Calculations on 36H-silicon carbide with HSE06 yield an electron effective mass of 0.48 mₑ. Experiment gives SiC (α, P63mc) an electron mass of 0.6 m_e (averaged effective mass).